compound & case & method & remark & result \\
\hline
pair of neutral Ne and Tc atoms in vacuum & lowest electronic state found, relative to the separate atoms & scalar-relativistic CCSD(T) & not checked against measurements & interaction energy (0.7 Å apart) 268.8 eV; interaction energy (0.8 Å apart) 162.7 eV; interaction energy (0.9 Å apart) 104.5 eV; interaction energy (1 Å apart) 69.07 eV; interaction energy (1.1 Å apart) 46.07 eV; interaction energy (1.2 Å apart) 30.63 eV \\
pair of neutral Li and Be atoms in vacuum & lowest electronic state found, relative to the separate atoms & scalar-relativistic ωB97M-V & not checked against measurements & interaction energy (0.05 Å apart) 2666.9 eV; interaction energy (0.07 Å apart) 1733.5 eV; interaction energy (0.1 Å apart) 1069.2 eV; interaction energy (0.125 Å apart) 778.3 eV; interaction energy (0.15 Å apart) 595.2 eV; interaction energy (0.2 Å apart) 381.2 eV \\
an isolated pair of neutral P and Sr atoms & lowest electronic state found, relative to the separate atoms & scalar-relativistic MP2 & not checked against measurements & interaction energy (1.1 Å apart) 81.10 eV; interaction energy (1.2 Å apart) 53.59 eV; interaction energy (1.3 Å apart) 35.54 eV; interaction energy (1.4 Å apart) 23.80 eV; interaction energy (1.5 Å apart) 16.15 eV; interaction energy (1.6 Å apart) 11.09 eV \\
pair of neutral Ti and Nb atoms in vacuum & lowest electronic state found, relative to the separate atoms & scalar-relativistic MP2 & not checked against measurements; less sure, as one determinant describes the pair poorly & interaction energy (0.8 Å apart) 301.8 eV; interaction energy (1.8 Å apart) -1.866 eV; interaction energy (2 Å apart) -2.397 eV \\
an isolated pair of neutral Fe and Cu atoms & lowest electronic state found, relative to the separate atoms & scalar-relativistic LDA & not checked against measurements & interaction energy (0.25 Å apart) 8032.1 eV; interaction energy (0.3 Å apart) 5190.6 eV; interaction energy (0.35 Å apart) 3543.0 eV; interaction energy (0.4 Å apart) 2473.5 eV; interaction energy (0.45 Å apart) 1692.6 eV; interaction energy (0.5 Å apart) 1180.5 eV \\
an isolated pair of neutral He and Co atoms & lowest electronic state found, relative to the separate atoms & scalar-relativistic ωB97M-V & not checked against measurements & interaction energy (0.05 Å apart) 10723.6 eV; interaction energy (0.07 Å apart) 6760.8 eV; interaction energy (0.1 Å apart) 3985.5 eV; interaction energy (0.125 Å apart) 2802.5 eV; interaction energy (0.15 Å apart) 2068.0 eV; interaction energy (0.2 Å apart) 1218.6 eV \\
pair of neutral Zn and Ta atoms in vacuum & lowest electronic state found, relative to the separate atoms & scalar-relativistic PBE0 & not checked against measurements; lacks spin-orbit coupling, which matters here & interaction energy (1 Å apart) 158.0 eV; interaction energy (1.1 Å apart) 99.18 eV; interaction energy (1.2 Å apart) 63.19 eV; interaction energy (1.3 Å apart) 40.92 eV; interaction energy (1.4 Å apart) 26.93 eV; interaction energy (1.5 Å apart) 17.95 eV \\
pair of neutral Mn and Sb atoms in vacuum & lowest electronic state found, relative to the separate atoms & scalar-relativistic r²SCAN & not checked against measurements & interaction energy (0.7 Å apart) 625.6 eV; interaction energy (0.8 Å apart) 387.2 eV; interaction energy (0.9 Å apart) 250.9 eV; interaction energy (1 Å apart) 164.6 eV; interaction energy (1.1 Å apart) 107.7 eV; interaction energy (1.2 Å apart) 70.03 eV \\
pair of neutral Se and Cd atoms in vacuum & lowest electronic state found, relative to the separate atoms & scalar-relativistic ωB97M-V & not checked against measurements & interaction energy (1.3 Å apart) 45.90 eV; interaction energy (1.4 Å apart) 29.44 eV; interaction energy (1.5 Å apart) 18.71 eV; interaction energy (1.6 Å apart) 11.63 eV; interaction energy (1.8 Å apart) 3.817 eV; interaction energy (2 Å apart) 0.535 eV \\
pair of neutral Ca and Lu atoms in vacuum & lowest electronic state found, relative to the separate atoms & scalar-relativistic MP2 & not checked against measurements; less sure, as one determinant describes the pair poorly & interaction energy (2.2 Å apart) 2.906 eV; interaction energy (2.4 Å apart) 1.867 eV \\
pair of neutral Sr and Os atoms in vacuum & lowest electronic state found, relative to the separate atoms & scalar-relativistic CCSD(T) & not checked against measurements & interaction energy (0.6 Å apart) 1771.4 eV; interaction energy (0.7 Å apart) 1015.0 eV; interaction energy (0.8 Å apart) 609.2 eV; interaction energy (0.9 Å apart) 370.8 eV; interaction energy (1 Å apart) 227.4 eV \\
pair of neutral Ti and Pb atoms in vacuum & lowest electronic state found, relative to the separate atoms & scalar-relativistic LDA & not checked against measurements & interaction energy (0.7 Å apart) 762.3 eV; interaction energy (0.8 Å apart) 458.0 eV; interaction energy (0.9 Å apart) 287.4 eV \\
an isolated pair of neutral Cr and Hg atoms & lowest electronic state found, relative to the separate atoms & scalar-relativistic r²SCAN & not checked against measurements & interaction energy (0.7 Å apart) 755.9 eV; interaction energy (0.8 Å apart) 442.6 eV; interaction energy (0.9 Å apart) 271.0 eV; interaction energy (1 Å apart) 171.8 eV; interaction energy (1.1 Å apart) 112.0 eV; interaction energy (1.2 Å apart) 75.10 eV \\
pair of neutral He and Na atoms in vacuum & lowest electronic state found, relative to the separate atoms & scalar-relativistic MP2 & not checked against measurements & interaction energy (1.2 Å apart) 4.348 eV; interaction energy (1.3 Å apart) 2.864 eV; interaction energy (1.4 Å apart) 1.921 eV; interaction energy (1.5 Å apart) 1.321 eV; interaction energy (1.6 Å apart) 0.939 eV; interaction energy (1.8 Å apart) 0.531 eV \\
an isolated pair of neutral H and Y atoms & lowest electronic state found, relative to the separate atoms & scalar-relativistic PBE0 & not checked against measurements & interaction energy (0.05 Å apart) 7492.6 eV; interaction energy (0.07 Å apart) 4695.0 eV; interaction energy (0.1 Å apart) 2756.4 eV; interaction energy (0.125 Å apart) 1919.7 eV; interaction energy (0.15 Å apart) 1395.8 eV; interaction energy (0.2 Å apart) 808.1 eV \\
pair of neutral F and W atoms in vacuum & lowest electronic state found, relative to the separate atoms & scalar-relativistic CCSD(T) & not checked against measurements; lacks spin-orbit coupling, which matters here & interaction energy (1.4 Å apart) 1.409 eV; interaction energy (1.5 Å apart) -1.882 eV; interaction energy (1.6 Å apart) -3.808 eV \\
an isolated pair of neutral Al and Co atoms & lowest electronic state found, relative to the separate atoms & scalar-relativistic MP2 & not checked against measurements; far from CCSD(T), as second order isn't enough & interaction energy (1.2 Å apart) 16.08 eV; interaction energy (1.3 Å apart) 8.650 eV; interaction energy (1.4 Å apart) 3.846 eV; interaction energy (1.5 Å apart) 0.606 eV; interaction energy (1.6 Å apart) -1.613 eV \\
pair of neutral Si and Sn atoms in vacuum & lowest electronic state found, relative to the separate atoms & scalar-relativistic r²SCAN & not checked against measurements & interaction energy (0.25 Å apart) 7536.4 eV; interaction energy (0.3 Å apart) 5019.4 eV; interaction energy (0.35 Å apart) 3489.9 eV; interaction energy (0.4 Å apart) 2457.7 eV; interaction energy (0.5 Å apart) 1309.4 eV; interaction energy (0.6 Å apart) 767.0 eV \\
pair of neutral C and Al atoms in vacuum & lowest electronic state found, relative to the separate atoms & scalar-relativistic r²SCAN & not checked against measurements & interaction energy (0.07 Å apart) 10149.2 eV; interaction energy (0.1 Å apart) 6034.0 eV; interaction energy (0.125 Å apart) 4238.2 eV; interaction energy (0.15 Å apart) 3128.1 eV; interaction energy (0.2 Å apart) 1899.1 eV; interaction energy (0.25 Å apart) 1258.6 eV \\
pair of neutral Sr and Bi atoms in vacuum & lowest electronic state found, relative to the separate atoms & scalar-relativistic MP2 & not checked against measurements & interaction energy (0.45 Å apart) 5179.2 eV; interaction energy (0.5 Å apart) 3709.0 eV; interaction energy (0.6 Å apart) 2048.7 eV; interaction energy (0.7 Å apart) 1214.4 eV; interaction energy (0.8 Å apart) 740.2 eV; interaction energy (0.9 Å apart) 461.6 eV \\
pair of neutral He and In atoms in vacuum & lowest electronic state found, relative to the separate atoms & scalar-relativistic Hartree-Fock & not checked against measurements & interaction energy (1.3 Å apart) 7.159 eV; interaction energy (1.4 Å apart) 4.981 eV; interaction energy (1.5 Å apart) 3.537 eV; interaction energy (1.6 Å apart) 2.559 eV; interaction energy (1.8 Å apart) 1.404 eV; interaction energy (2 Å apart) 0.802 eV \\
pair of neutral Rb and Zr atoms in vacuum & lowest electronic state found, relative to the separate atoms & scalar-relativistic r²SCAN & not checked against measurements; r2SCAN's free Zr atom has a configuration that isn't the lowest in CCSD(T) & interaction energy (1.8 Å apart) 9.752 eV; interaction energy (2 Å apart) 4.451 eV; interaction energy (2.2 Å apart) 1.979 eV; interaction energy (2.4 Å apart) 0.819 eV; interaction energy (2.6 Å apart) 0.215 eV; interaction energy (2.8 Å apart) -0.150 eV \\
pair of neutral He and Ru atoms in vacuum & lowest electronic state found, relative to the separate atoms & scalar-relativistic PBE0 & not checked against measurements & interaction energy (0.3 Å apart) 788.7 eV; interaction energy (0.35 Å apart) 554.1 eV; interaction energy (0.4 Å apart) 394.0 eV; interaction energy (0.45 Å apart) 283.6 eV; interaction energy (0.5 Å apart) 207.1 eV; interaction energy (0.6 Å apart) 115.3 eV \\
pair of neutral La and Tl atoms in vacuum & lowest electronic state found, relative to the separate atoms & scalar-relativistic ωB97M-V & not checked against measurements & interaction energy (0.4 Å apart) 9500.2 eV; interaction energy (0.45 Å apart) 6674.8 eV; interaction energy (0.5 Å apart) 4844.2 eV; interaction energy (0.6 Å apart) 2674.6 eV; interaction energy (0.7 Å apart) 1548.6 eV; interaction energy (0.8 Å apart) 944.1 eV \\